Calculated properties

When AgBa₂O₈P₂ [C2/m, no. 12] (T/K = 600) is calculated with r²SCAN, the lattice thermal conductivity (a) is 1.6 W/(m K), the lattice thermal conductivity (b) is 1.7 W/(m K) and the lattice thermal conductivity (c) is 1.3 W/(m K).